## 4H-SiC [P63mc], interstitial P, in the lowest form on its migration path
r²SCAN results
remark: a rival form or path lies close; not checked against measurements
algebraically smallest eigenvalue of P_ij, the elastic dipole tensor, in the +3 charge state with E_F at the valence-band edge (positive if the crystal expands): 26.5 eV
median eigenvalue of P_ij for q = +3 and E_F = E_v (positive = lattice expansion): 33.2 eV
largest principal value of the elastic dipole tensor in charge state +3 with the Fermi level at the VBM (positive for lattice expansion): 44.3 eV

## HfO₂ [No. 29], Pdᵢ, in the most stable geometry along its diffusion pathway
r²SCAN results
remark: not checked against measurements
algebraically smallest eigenvalue of P_ij, the elastic dipole tensor, in the 0 charge state (positive if the crystal expands): 12.3 eV
P_2 (q = 0), elastic dipole tensor eigenvalue with P_1 ≤ P_2 ≤ P_3 (positive for expansion): 21.2 eV
elastic dipole tensor, max. principal value (q = 0, > 0 for expansion): 30.5 eV

## wurtzite AlN, O_N–B_Al center, most stable configuration of each charge state
HSE results
remark: not checked against measurements
algebraically smallest eigenvalue of P_ij, the elastic dipole tensor, in the 0 charge state (positive if the crystal expands): -13.4 eV
P_2 (q = 0), elastic dipole tensor eigenvalue with P_1 ≤ P_2 ≤ P_3 (positive for expansion): -11.1 eV
elastic dipole tensor, max. principal value (q = 0, > 0 for expansion): 2.3 eV

## diamond cubic Si [No. 227], Oᵢ–Liᵢ center, most stable configuration of each charge state
r²SCAN results
algebraically smallest eigenvalue of P_ij, the elastic dipole tensor, in the +1 charge state with E_F at the valence-band edge (positive if the crystal expands): 5.8 eV
median eigenvalue of P_ij for q = +1 and E_F = E_v (positive = lattice expansion): 6.1 eV
largest principal value of the elastic dipole tensor in charge state +1 with the Fermi level at the VBM (positive for lattice expansion): 20.2 eV